Calculated properties

| Formula | Symmetry | System | Method | Remark | Result |
|---|---|---|---|---|---|
| gas-phase dissociative electron attachment e⁻ + Ru(allyl)I(CO)3 → Ru(allyl)I(CO)2⁻ + CO | - | - | ωB97M-V//ωB97X-D3(BJ) | not checked against measurements | 0 K thermochemical threshold energy -0.72 eV |
| B20 CoSi(001) / 4 atomic planes of bcc Ta(110) / B20 CoSi(001) junction | - | lowest layer named first, shared in-plane supercell holding 5:12:5 surface cells, peak strain 3.2%, angle between close-packed rows across the lower interface 8°, across the upper 8° | r²SCAN | an idealized interface | interlayer spacing (between the lower CoSi and the Ta) 2.42 Å; minimum Si–Ta separation between the underlying CoSi and the Ta film 2.45 Å; minimum Co–Ta separation between the underlying CoSi and the Ta film 2.36 Å |
| single Cu adatom on Cu(111) with a 3:1 Cu:Si mixed surface layer | - | - | r²SCAN+rVV10 | this method missed its lab check on metal adatoms; the added element's arrangement is assumed | adsorption energy relative to the free atom (negative = bound) -3.078 eV |
| gaseous Se(OSiMe3)2 | - | - | PBE0-D3(BJ) | - | dipole moment of the molecule, μ 0.58 D; HOMO level -5.97 eV; computed HOMO-LUMO energy gap 5.27 eV; zero-point energy (ZPE) 605.7 kJ mol⁻¹; S°(298 K) 585 J/(mol K); wavenumber of the strongest IR-active mode in the harmonic approximation 863 cm^-1 |
| cubic Rh | Fm$\bar{3}$m, cubic | boron interstitial at the 60-degree dislocation with a 1/2⟨110⟩ Burgers vector, Burgers vector b = 1/2⟨110⟩, ξ = ⟨110⟩, glide on (111), linear defect density of 1 per 8.0 Å | r²SCAN on PBEsol geometries | this method missed its lab check in other metals | defect–dislocation binding energy, positive for attraction 0.76 eV |
| α-Al$_2$O$_3$ | R$\bar{3}$c, rhombohedral | Fe on the Al site, charge +2, spin 3/2, about C3 symmetry, nucleus: Al with 6 O at 1.85 to 1.95 Å, 3.3 Å from the atom with the most spin, mean of 3 alike | DD-PBE0 on HSE06 geometries | - | ²⁷Al quadrupolar coupling constant 3.77 MHz; N↑ − N↓ in the atom's Voronoi cell 0.003 electrons |
| CH2CHCH(CH2)O adsorbed on Mo(110) | - | - | rev-vdW-DF2 | this method missed its lab check | formation energy referenced to gas-phase CH$_4$, H$_2$O and H$_2$ 1.95 eV |
| amorphous form of InGaZnO$_4$ | - | O atom (bonded to 2 Ga and 1 Zn; 2.46 Å from the defect) at interstitial H (charge -1; as H on metal; nearest metals Zn at 1.6 Å, Ga at 1.9 Å, Zn at 2.7 Å, Zn at 3.0 Å and Zn at 3.6 Å) | LAK on r²SCAN geometries | such values missed their lab check; a learned potential made the glass; usually not the lowest form at this charge | C_Q(¹⁷O) 3.29 MHz |
| rhombohedral YOF | R$\bar{3}$m, rhombohedral | Mo at an interstitial site, under the most favourable growth conditions for the dopant, Δμ_Mo = 0 eV relative to the elemental phase | r²SCAN with HSE06 band edges | a lower state may be missing; not checked against measurements | formation energy (charge +2, Fermi level at VBM) -2.35 eV; formation energy (charge +1, Fermi level at VBM) 1.65 eV; formation energy (charge 0, Fermi level at VBM) 7.09 eV; E$_{form}$ (E$_F$ at midgap) 4.28 eV |
| Cl⁻ + BCl$_2$(PH$_3$) dissociation channel of isolated BCl$_3$(PH$_3$)⁻ | - | - | ωB97M-V//ωB97X-D3(BJ) | not checked against measurements | E$_{diss}$ at 0 K 1.48 eV |
| reactant complex (RC) of CH$_3$CH$_2$OH + Si(O)(OSiH$_3$)$_2$ → Si(OH)(OSiH$_3$)$_2$(OCH$_2$CH$_3$) (gas phase) | - | singlet; second reactant: a molecular model of a silanone, which is an Si=O; surface modeled: silica | PBE0-D3(BJ)//ωB97X-D3(BJ) | not checked against measurements | enthalpy at 298 K with respect to the infinitely separated reactants -113.9 kJ mol⁻¹ |
| MgCl$_2$(10$\bar{1}$4) | - | reaction Mg* + 2 Cl* + 2 HNMe2(g) → Mg vacancy + Mg(NMe2)2(g) + 2 HCl(g) at a top Mg atom (originally bonded to 5 Cl), in-plane supercell area: 1.56 nm2 | rev-vdW-DF2//r²SCAN+rVV10 | r2SCAN+rVV10 missed its lab check on which materials etch | total reaction energy per atom removed 6.15 eV |
| orthorhombic K$_2$Au$_3$ | Immm, orthorhombic | structure optimized with r2SCAN, axes chosen so that c > b > a | GGA-PBEsol | - | mean Fermi velocity v$_F$ 9.63 ×10⁵ m/s |
| 3C-SiC | - | Be on the Si site, net charge -2 per defect, number density 1 x 10^20/cm^3, scattering by free charge carriers excluded | HSE06 (partly with r²SCAN force constants) + T-matrix and Boltzmann transport | the same calculation in r2SCAN missed its lab check on dopants that give free carriers; the defect's scattering is probably a little low; the change in the bonds probably reaches beyond the atoms calculated | κ$_L$ at 200 K 694 W/m·K; κ$_L$ at 400 K 295 W/m·K; κ$_L$ at 600 K 190 W/m·K |
| (101)-oriented alpha-cristobalite SiO$_2$ with 4.9 Q3 Si-OH surface sites per nm² | - | band of the O-H stretch of OH bonded to Si (2 modes per cell) at the reacting site before the step O-H* + Hf(NEtMe)4 → O-Hf(NEtMe)3* + HNEtMe, slab model with a cell area of 1.6 nm² | GGA-PBEsol | such values missed their lab check in r2SCAN+rVV10 | harmonic vibrational frequency (intensity-weighted average) 3588 cm^-1 |
| (Mg, Hf)-codoped w-GaN with Mg on 16.7% and Hf on 16.7% of cation sites | - | (0001)-oriented film at -2% biaxial strain, single Ga$_{32}$Mg$_8$Hf$_8$N$_{48}$ special quasirandom structure, monodomain | r²SCAN | not checked against measurements | piezoelectric coefficient e$_{33}$ 0.99 C/m2; piezoelectric coefficient e$_{31}$ -0.60 C/m2; piezoelectric coefficient e$_{15}$ -0.38 C/m2; e$_{31}$,eff of a substrate-clamped thin film -0.98 C/m2 |